{"compound": "tetragonal TaAs(103) on a cubic CdF₂(110) substrate, coincidence cell 3", "method": "r²SCAN+rVV10", "remark": "this method failed a lab check: work of separation", "interfacial work of separation [J/m^2]": 1.05}
{"compound": "cubic Si(100) on a monoclinic SrAl₄O₇(110) substrate", "method": "r²SCAN+rVV10", "interfacial work of separation [J/m^2]": 2.03, "shortest nearest-neighbor distance across the interface [Å]": 1.72, "interface dipole potential step ΔV [eV]": 2.16}
{"compound": "cubic MgO(100) on a tetragonal AlInP₂(001) [zincblende (100)] substrate, coincidence cell 3", "method": "r²SCAN+rVV10", "interfacial work of separation [J/m^2]": 0.701, "shortest nearest-neighbor distance across the interface [Å]": 2.26, "interface dipole potential step ΔV [eV]": -1.24}
{"compound": "hexagonal Ti(0001) on a tetragonal LiOH(001) substrate", "method": "r²SCAN+rVV10", "remark": "this method failed a lab check: work of separation", "interfacial work of separation [J/m^2]": 2.31}